At the r²SCAN+U level, CuSO4 (Pnma) shows a formation energy of -1.33 eV/atom. Measurements on it find a formation enthalpy of -771.4 kJ/mol (chalcocyanite, 298.15 K). According to r²SCAN+U, Cu3 O12 Sr1 Tc4 (Im-3) has a density of 6.71 g/cm³ and an energy above competing phases of -12 meV/atom. According to r²SCAN+rVV10, arsenic trifluoride (Pna21) has a formation energy of -2.30 eV/atom. At the PBEsol level, chromium diboride (R-3m) shows a mean linear thermal expansion at 300 K in the full quasi-harmonic approximation by PBEsol of 5.1 10⁻⁶/K and a share of the positive part of the expansion at 300 K that modes with a negative Grüneisen parameter cancel, by PBEsol of 0.00 %. In the lab, CrB2 (hexagonal, P6/mmm) shows a linear thermal expansion coefficient of 11 10⁻⁶/K (293 to 1273 K). At the r2SCAN level, Ba6Hf3TaMoReO18 (Pm) shows a formation energy of -3.20 eV/atom. At the HSE06+D3 level, Au1 Mn1 Nb1 S4 (P3m1) shows a density of 6.29 g/cm³. At the r2SCAN level, Ca2 Fe1 Ga1 O5 (Ima2) shows a density of 4.30 g/cm³, an energy above competing phases of 0 meV/atom and a cohesive energy of 5.41 eV/atom. According to r2SCAN, ordered CrSn0.5Ge0.5 (P21/m) has a largest atomic moment of 2.97 μB, a magnetisation of 0.00 T and a size of the spin polarisation at Fermi level of 0.00 %. According to r²SCAN+DMFT at 600 K with a fixed double counting, NbCoPd4 (Amm2) (double counting: fixed, bands: r2scan, kelvin: 600) has a magnetic ions' share of the states at the poorer edge of the gap by DMFT, taken as 0 if there is no gap or a wide band sets it of 0.00 %. According to r2SCAN, I6 Sr2 Zn1 (P-1) has a calculated least direct gap of 3.98 eV. At the r²SCAN+DMFT at 600 K with a fixed double counting level, chromium monotelluride (P4/nmm) (double counting: fixed, kelvin: 600) shows a magnetic ions' share of the states at the poorer edge of the gap by DMFT, taken as 0 if there is no gap or a wide band sets it of 0.00 %. At the r²SCAN+rVV10 level, Y2ZnNiSe5 (Cm) shows a volume of 25.1 Å³/atom. According to r2SCAN, Fe6 P2 Si1 (P-6) has a formation energy of -0.26 eV/atom. According to r²SCAN+rVV10, aluminum thiophosphate (I222) has a shear modulus of 9 GPa and a Young's modulus of 22 GPa. At the r2SCAN level, Ge2 Mn2 Ta1 Ti1 (P-62m) shows a magnetic moment of 0.92 μB/atom. At the PBEsol+DMFT at 600 K with a fixed double counting level, C4 Co1 Ti4 (P4/nmm) (double counting: fixed, bands: pbesol, kelvin: 600) shows a magnetic ions' share of the states at the poorer edge of the gap by DMFT, taken as 0 if there is no gap or a wide band sets it of 0.00 %. At the r2SCAN level, the (210) face of cubic perovskite cesium magnesium fluoride shows a surface energy of 0.43 J/m2. According to the RPA on formation and cohesion (on r²SCAN's orbitals), arsenopyrite-type FeAsTe has a cohesive energy by the RPA of 3.37 eV per atom. At the r²SCAN+rVV10 level, Ti2O3(SO4) (I4/mcm) shows a formation energy of -2.39 eV/atom. At the r²SCAN+U level, Na3CrO4 (Pnma) (remark: the magnetic order is undecided) shows a magnetic moment of 0.12 μB/atom. At the r²SCAN+rVV10 level, the (100) face of Be1 In4 Te9 Zn2 (C2) shows a surface energy of 0.49 J/m2. According to r2SCAN, DyZr3N2 (Pmma) has a volume of 17.5 Å³/atom. According to r²SCAN+U, Cu2 O4 Sc1 (C2/c) has a bulk modulus of 185 GPa. At the r²SCAN+rVV10 level, Bi1 Cu1 O4 Ti1 (P3) shows a formation energy of -1.99 eV/atom. At the r2SCAN level, copper iron selenide (I-42d) shows a calculated band gap of 0.44 eV. At the r2SCAN level, B2 Fe2 Re1 Y1 (R-3m) shows a largest atomic moment of 2.27 μB, a magnetisation of 0.71 T, a size of the spin polarisation at Fermi level of 52 % and a lead of parallel spins over the best other order of 12 meV per magnetic atom. At the r2SCAN level, Al1 Ge1 Zr6 (C2) shows a formation energy of -0.40 eV/atom. At the r2SCAN level, Cr1 Nb15 O13 (P4/nmm) shows a bulk modulus of 246 GPa. At the r²SCAN+rVV10 level, Fe1 Hf1 S5 Zr1 (C2/m) shows a largest atomic moment of 3.27 μB, a magnetisation of 0.00 T, a size of the spin polarisation at Fermi level of 0.00 % and a lead of parallel spins over the best other order of -5 meV per magnetic atom. At the r2SCAN level, ThFeCH (P42/mmc) shows a largest atomic moment of 2.20 μB, a magnetisation of 0.00 T, a size of the spin polarisation at Fermi level of 0.00 % and a lead of parallel spins over the best other order of -288 meV per magnetic atom. According to r2SCAN, the (150) surface of ThVO4 (Cmc21) has a surface energy of 1.07 J/m2. At the r2SCAN level, BaPdAl2O5 (Pmmn) shows a magnetic moment of 0.00 μB/atom.